First-principles data

Calculations on a C atom (in C4H12HfN2; bonded to 3 H and N; one of 4 alike) of the adsorbed product of the step O-H* + O-Hf(NMe2)3* → (O)2Hf(NMe2)2* + HNMe2 (earlier: Hf(NMe2)4 binds at O-H and loses NMe2 as HNMe2) on OH-terminated m-HfO₂(001) (7.6 bridging OH nm⁻²) (at a coverage of 0.95/nm²) with r2SCAN+rVV10 (remark: the product may have lower forms) yield a length of the shortest carbon–hydrogen bond of 1.09 Å, a max. C-H bond distance of 1.10 Å, a C-N bond distance of 1.47 Å and a height along the surface normal, measured from the adsorbate-free slab's topmost heavy atom of 2.3 Å.
Calculations on a C atom (in a molecule with no bond to the surface; bonded to 3 H and N; one of 8 alike) of intact adsorbed Hf(NMe2)4 on β-Si₃N₄(0001) surface with 6.0 NH₂ and 6.0 NH groups per nm² (at a coverage of 0.67/nm²) with r2SCAN+rVV10 yield a length of the shortest carbon–hydrogen bond of 1.09 Å, a max. C-H bond distance of 1.10 Å, a C-N bond distance of 1.45 Å and a height along the surface normal, measured from the adsorbate-free slab's topmost heavy atom of 6.6 Å.
With r2SCAN+rVV10, we obtain for a C atom (bonded to 3 H and C, and to Mo of the surface) of intact adsorbed Ta(NtBu)(NEt2)3 on clean Mo(110) (at a coverage of 0.65/nm²) a length of the shortest carbon–hydrogen bond of 1.09 Å, a max. C-H bond distance of 1.13 Å, a C–C bond length of 1.51 Å, a carbon–molybdenum bond distance to the surface of 2.58 Å and a height along the surface normal, measured from the adsorbate-free slab's topmost heavy atom of 2.6 Å.